First-principles data

| Compound | System | Functional | Bader charge on the adsorbate (net) [e] | Adsorption-induced work function change [eV] | Highest harmonic wavenumber of the adsorbate [1/cm] |
|---|---|---|---|---|---|
| CH₃* on Rh(211) at a CH₃ precoverage of 7.5 nm⁻² | slab area 1.07 × 10⁻¹⁴ cm² per cell | rev-vdW-DF2 | -0.14 | 0.02 | 3069 |
| Al(CH₃)₂Cl adsorbed on the CH₂CHCH₂-precovered (3.2 nm⁻²), Al/Ni-terminated NiAl(110) surface | slab area 0.94 × 10⁻¹⁴ cm² per cell | rev-vdW-DF2 | -0.10 | 0.46 | 3018 |